We ran r2SCAN ΔSCF on r2SCAN+rVV10 geometries on a C atom (in C7H6O; bonded to 3 C) of reacted benzaldehyde (inserted into a surface Si-O bond) on dried amorphous SiO2, with strained, exposed Si and 1.4 free OH per nm² (coverage 0.69 per nm²) (remark: not checked against measurements; one small patch, and a learned potential made the glass; the surface is metastable, as it has a lower form; other products may be lower) and found that its core-level C 1s binding-energy shift (relative to C bonded to 3 C in gaseous benzaldehyde) is -0.85 eV, its initial-state part of the C 1s shift (relative to C bonded to 3 C in gaseous benzaldehyde) is -0.12 eV and its final-state (screening) part of the C 1s shift (relative to C bonded to 3 C in gaseous benzaldehyde) is -0.73 eV.